Calculated properties

Q: What does LAK on r2SCAN geometries give for an O atom (bonded to 3 Ga; 2.70 Å from the defect) at an O vacancy with one H 2.5 Å away (charge -1; as H on metal; the missing O was bonded to 3 Ga; the metals nearest to the vacant site are Ga at 1.1 Å, Ga at 1.6 Å, Ga at 2.5 Å, Ga at 3.1 Å and Ga at 3.4 Å) in amorphous Ga₂O₃ (remark: such values missed their lab check; a learned potential made the glass; metals trap two of the electrons)?
A: The ¹⁷O C_Q is 5.39 MHz.

Task: estimate the HSE06 on r2SCAN geometries result for an O atom (bonded to 2 In and 1 Ga; 3.09 Å from the defect) at an O vacancy (charge +2; the missing O was bonded to 1 In, 1 Ga and 1 Zn; nearest metals Zn at 2.7 Å, Zn at 2.7 Å, Ga at 2.8 Å, In at 3.1 Å and Ga at 3.6 Å) in amorphous 2:1:2 indium-gallium-zinc oxide (remark: such values missed their lab check; a learned potential made the glass; includes a lasting rearrangement of the glass; the sign means little, as η is near 1).
Answer: ¹⁷O C_Q 6.08 MHz

Task: estimate the HSE06 on r2SCAN geometries result for an O atom (bonded to 1 In and 2 Ga; 3.03 Å from the defect) at interstitial H (charge -1; as H on metal; nearest metals Ga at 1.8 Å, In at 2.0 Å, In at 2.7 Å, Ga at 3.2 Å and In at 3.4 Å) in amorphous In-Ga-O with In:Ga = 1:2 (remark: such values missed their lab check; a learned potential made the glass; usually not the lowest form at this charge).
Answer: ¹⁷O C_Q 4.85 MHz

Q: What does r2SCAN meta-GGA give for an O atom (bonded to 1 In and 2 Zn; 3.09 Å from the defect) at an O vacancy holding one H (charge -1; as H on metal; the missing O was bonded to 1 In, 1 Ga and 2 Zn; nearest metals In at 2.0 Å, Zn at 2.0 Å, Zn at 2.1 Å, Ga at 2.2 Å and Zn at 3.4 Å) in amorphous In-Ga-Zn oxide (In:Ga:Zn = 1:1:2) (remark: such values missed their lab check; a learned potential made the glass; metals trap two of the electrons, and in HSE06 such forms are almost never as stable as charge +1)?
A: The ¹⁷O C_Q is 3.65 MHz and the electric-field-gradient (EFG) asymmetry η is 0.36.

Q: What does HSE06 on r2SCAN geometries give for an O atom (bonded to 1 Ga and 3 Zn; 3.82 Å from the defect) at an O vacancy (charge 0; the missing O was bonded to 1 Ga and 2 Zn; nearest metals Ga at 1.5 Å, Zn at 1.6 Å, Zn at 2.5 Å, Ga at 3.2 Å and Ga at 3.5 Å) in amorphous Ga-Zn-O with Ga:Zn = 5:1 (remark: such values missed their lab check; a learned potential made the glass)?
A: The ¹⁷O C_Q is 2.67 MHz.

Task: estimate the LAK on r2SCAN geometries result for an O atom (bonded to 3 Ga at 1.83 to 1.91 Å) (the lower in coupling of 2 such) in amorphous In-Ga-O with In:Ga = 1:5 (defect-free, quenched sample 7) (remark: such values missed their lab check; a learned potential made the glass).
Answer: ¹⁷O C_Q 4.18 MHz

Q: What does LAK on r2SCAN geometries give for an O atom (bonded to 1 Ga and 2 Zn; 2.94 Å from the defect) at an O vacancy holding two H (charge 0; as two H on metals; the missing O was bonded to 1 Ga and 3 Zn; nearest metals Ga at 1.6 Å, Zn at 2.1 Å, Zn at 2.2 Å, Zn at 3.0 Å and Zn at 3.5 Å) in amorphous Ga-Zn-O with Ga:Zn = 1:5 (remark: such values missed their lab check; a learned potential made the glass; includes a lasting rearrangement of the glass)?
A: The ¹⁷O C_Q is 3.68 MHz.

Q: What does LAK on r2SCAN geometries give for an O atom (bonded to 1 Ga and 2 Zn; 3.27 Å from the defect) at an O vacancy with one H 2.1 Å away (charge -1; as H on metal; the missing O was bonded to 1 In, 1 Ga and 1 Zn; the metals nearest to the vacant site are Zn at 1.5 Å, Ga at 1.6 Å, In at 2.4 Å, Ga at 3.1 Å and Zn at 3.3 Å) in amorphous 1:3:2 indium-gallium-zinc oxide (remark: such values missed their lab check; a learned potential made the glass; the structure isn't a minimum in HSE06; metals trap two of the electrons, and in HSE06 such forms are almost never as stable as charge +1; the sign means little, as η is near 1)?
A: The ¹⁷O C_Q is 3.32 MHz.

Task: estimate the LAK on r2SCAN geometries result for an O atom (bonded to 2 Ga and 1 Zn at 1.80 to 2.00 Å) in amorphous Ga-Zn-O with Ga:Zn = 2:1 (defect-free, quenched sample 3) (remark: such values missed their lab check; a learned potential made the glass).
Answer: ¹⁷O C_Q 5.60 MHz

Q: What does r2SCAN meta-GGA give for an O atom (bonded to 3 Zn; to 4 Zn without the defect; 2.51 Å from the defect) at interstitial H (charge +1; as a hydroxyl; nearest metals Zn at 2.4 Å, Zn at 2.4 Å, Zn at 2.6 Å, Zn at 2.6 Å and In at 2.7 Å) in amorphous In-Zn-O with In:Zn = 1:5 (remark: such values missed their lab check; a learned potential made the glass)?
A: The ¹⁷O C_Q is 3.30 MHz and the electric-field-gradient (EFG) asymmetry η is 0.18.

Q: What does LAK on r2SCAN geometries give for an O atom (bonded to 1 Ga and 2 Zn at 1.86 to 2.04 Å) in amorphous Ga-Zn-O with Ga:Zn = 1:1 (defect-free, quenched sample 6) (remark: such values missed their lab check; a learned potential made the glass; the sign means little, as η is near 1)?
A: The ¹⁷O C_Q is -3.42 MHz.

Task: estimate the r2SCAN meta-GGA result for an O atom (of a hydroxyl; neighbours Ga at 1.89 Å (which has 3 O), In at 2.22 Å (6 O); H at 0.983 Å; 0.98 Å from the defect) at an O vacancy holding two H (charge +2; as one H on metal and a hydroxyl; the missing O was bonded to 3 Ga; nearest metals Ga at 1.5 Å, Zn at 2.9 Å, Ga at 3.0 Å, Ga at 3.0 Å and Ga at 3.0 Å) in amorphous 1:4:1 indium-gallium-zinc oxide (remark: such values missed their lab check; a learned potential made the glass; includes a lasting rearrangement of the glass; the sign means little, as η is near 1).
Answer: ¹⁷O C_Q 4.77 MHz and electric-field-gradient (EFG) asymmetry η 0.86

Task: estimate the LAK on r2SCAN geometries result for an O atom (bonded to 1 In, 1 Ga and 1 Zn; 3.52 Å from the defect) at interstitial H (charge +1; as a hydroxyl; nearest metals Ga at 2.4 Å, Zn at 2.5 Å, In at 2.9 Å, Zn at 3.0 Å and Ga at 3.3 Å) in a-InGaZnO₄ obtained at a quenching rate of 3 K ps⁻¹ (remark: such values missed their lab check; a learned potential made the glass).
Answer: ¹⁷O C_Q 4.57 MHz

Q: What does LAK on r2SCAN geometries give for an O atom (bonded to 3 In and 1 Zn; 3.10 Å from the defect) at interstitial H (charge +1; as a hydroxyl; nearest metals Zn at 2.3 Å, Zn at 2.5 Å, In at 2.6 Å, In at 2.9 Å and Zn at 2.9 Å) in amorphous In-Zn-O with In:Zn = 1:3 (remark: such values missed their lab check; a learned potential made the glass; includes a lasting rearrangement of the glass)?
A: The ¹⁷O C_Q is 2.24 MHz.

Task: estimate the r2SCAN with semicore states result for an O atom (bonded to 1 In and 2 Ga at 1.89 to 2.14 Å) in amorphous In-Ga-Zn oxide (In:Ga:Zn = 3:2:1) (defect-free, quenched sample 3) (remark: such values missed their lab check; a learned potential made the glass).
Answer: ¹⁷O C_Q 4.28 MHz

Q: What does r2SCAN meta-GGA give for an O atom (bonded to 3 In and 1 Zn; 3.51 Å from the defect) at an O vacancy (charge +2; the missing O was bonded to 4 Zn; nearest metals Zn at 2.0 Å, Zn at 2.1 Å, Zn at 2.1 Å, Zn at 2.3 Å and Ga at 3.3 Å) in amorphous 5:1:6 indium-gallium-zinc oxide (remark: such values missed their lab check; a learned potential made the glass; the sign means little, as η is near 1)?
A: The ¹⁷O C_Q is 2.41 MHz and the electric-field-gradient (EFG) asymmetry η is 0.95.

Q: What does HSE06 on r2SCAN geometries give for an O atom (bonded to 2 In, 1 Ga and 1 Zn; 3.16 Å from the defect) at interstitial H (charge -1; as a hydroxyl; nearest metals In at 2.4 Å, Ga at 2.5 Å, In at 2.5 Å, In at 2.6 Å and Zn at 2.7 Å) in amorphous 4:1:1 indium-gallium-zinc oxide (remark: such values missed their lab check; a learned potential made the glass; it may ionize in a larger cell; metals trap two of the electrons, and in HSE06 such forms are almost never as stable as charge +1; includes a lasting rearrangement of the glass)?
A: The ¹⁷O C_Q is 1.73 MHz.

Task: estimate the r2SCAN with semicore states result for an O atom (bonded to 2 Ga and 2 Zn at 1.87 to 2.05 Å) in amorphous 1:3:6 indium-gallium-zinc oxide (defect-free, quenched sample 7) (remark: such values missed their lab check; a learned potential made the glass; the sign means little, as η is near 1).
Answer: ¹⁷O C_Q 3.46 MHz

Task: estimate the LAK on r2SCAN geometries result for an O atom (bonded to 4 In at 2.14 to 2.20 Å) in amorphous In₂O₃ (defect-free, quenched sample 7) (remark: such values missed their lab check; a learned potential made the glass).
Answer: ¹⁷O C_Q 2.47 MHz

Task: estimate the r2SCAN with semicore states result for an O atom (bonded to 2 In and 1 Zn at 1.93 to 2.14 Å) in amorphous In-Zn oxide (In:Zn = 2:1) (defect-free, quenched sample 4) (remark: such values missed their lab check; a learned potential made the glass).
Answer: ¹⁷O C_Q 5.73 MHz

Task: estimate the r2SCAN meta-GGA result for an O atom (bonded to 4 Zn; 3.03 Å from the defect) at interstitial H (charge +1; as a hydroxyl; nearest metals Ga at 2.4 Å, In at 2.5 Å, Zn at 2.6 Å, Zn at 2.7 Å and In at 3.2 Å) in amorphous 2:1:3 indium-gallium-zinc oxide (remark: such values missed their lab check; a learned potential made the glass; includes a lasting rearrangement of the glass).
Answer: ¹⁷O C_Q 1.72 MHz and electric-field-gradient (EFG) asymmetry η 0.87

Task: estimate the r2SCAN meta-GGA result for an O atom (neighbours Ga at 1.83 Å (which has 4 O), In at 2.08 Å (6 O), In at 2.14 Å (5 O), In at 2.34 Å (6 O); 2.61 Å from the defect) at interstitial H (charge -1; as H on metal; nearest metals In at 2.0 Å, In at 2.0 Å, Zn at 2.6 Å, Zn at 3.0 Å and Ga at 3.2 Å) in amorphous In-Ga-Zn oxide (In:Ga:Zn = 5:1:3) (remark: such values missed their lab check; a learned potential made the glass; usually not the lowest form at this charge; the sign means little, as η is near 1).
Answer: ¹⁷O C_Q -2.87 MHz and electric-field-gradient (EFG) asymmetry η 0.97

Task: estimate the r2SCAN meta-GGA result for an O atom (bonded to 1 In and 2 Ga; 2.58 Å from the defect) at interstitial H (charge -1; as H on metal; nearest metals Ga at 1.7 Å, In at 1.9 Å, In at 2.9 Å, In at 3.2 Å and Ga at 3.6 Å) in amorphous In-Ga-O with In:Ga = 2:1 (remark: such values missed their lab check; a learned potential made the glass; usually not the lowest form at this charge).
Answer: ¹⁷O C_Q 5.49 MHz and electric-field-gradient (EFG) asymmetry η 0.41

Task: estimate the LAK on r2SCAN geometries result for an O atom (bonded to 2 In and 2 Zn; 3.47 Å from the defect) at an O vacancy holding two H (charge 0; as two H on metals; the missing O was bonded to 3 In; nearest metals In at 1.9 Å, In at 2.1 Å, In at 2.3 Å, In at 3.1 Å and Ga at 3.4 Å) in amorphous 2:1:1 indium-gallium-zinc oxide (remark: such values missed their lab check; a learned potential made the glass).
Answer: ¹⁷O C_Q -0.71 MHz